Calculated properties

## tetragonal CoNi2Ti [P4/mmm], +1% isotropic strain within the (001) plane
PBEsol results
magnetization M: 0.18 Bohr magnetons per atom

## orthorhombic Cd2FeHgTe4 [Pmm2], +0.75% [010] uniaxial strain
PBEsol results
magnetization M: 0.00 Bohr magnetons per atom

## Pt2PdFe9 [P4/mmm]
PBEsol results
magnetization M: 2.07 Bohr magnetons per atom

## hcp Ni [P63/mmc], +3% uniaxial strain along [0001], other dimensions held
WC results
magnetization M: 0.62 Bohr magnetons per atom
expt.: unstrained Ni (fcc, Fm-3m): saturation moment per atom = 0.6 μB

## trigonal HfS2Se2V [P-3m1]
LDA results
magnetization M: 0.08 Bohr magnetons per atom

## hexagonal MnSe [P6_3/mmc], parallel magnetic moments
r2SCAN results
remark: doubtful: it relaxed to a cell whose proportions differ from the given one's by over 8%
magnetization M: 2.50 Bohr magnetons per atom

## tetragonal Ag2MnSe4Si [I-4], lattice fixed to that of Na2MnSiSe4
r2SCAN results
magnetization M: 0.00 Bohr magnetons per atom

## FePt3 [I4/mmm], -1.5% biaxial strain in the (001) plane
HSE06 results
magnetization M: 1.16 Bohr magnetons per atom
expt.: unstrained FePt3 (disordered, Fm-3m): saturation moment per atom = 1 μB (disordered by plastic deformation, 24.9 at.% Fe)